Computed values

Cr3V in Cmcm, No. 63 by r²SCAN => d_NN(V–Cr) 2.54 angstrom, first-neighbor distance r(Cr–Cr) 2.55 angstrom
Rh2SrGe in Cmcm, No. 63 by r²SCAN => interband part of Im ε(ω) at a photon energy of 3 eV 13, interband part of Im ε(ω) at a photon energy of 5 eV 4.8
AlGeO3 in P-31m, No. 162 by r²SCAN => first-order pressure coefficient of the electronic gap 85.0 meV/GPa, calculated change in band gap per unit volumetric strain -12.1 eV, calculated volume deformation potential of the minimum direct band gap -12.1 eV, bulk modulus (K) 142 GPa
WYGe3 in P6_3/mmc, No. 194 by r²SCAN => Drude plasma energy ħΩ_p 3.15 eV, rms Fermi velocity ⟨v_F²⟩^(1/2) 5.55 ×10⁵ m/s, ρ_0λ product 28.6 ×10⁻¹⁶ Ω m², ω_p,min 2.44 eV, ħω_p (max) 4.23 eV, ρλ product along the best axis 15.3 ×10⁻¹⁶ Ω m²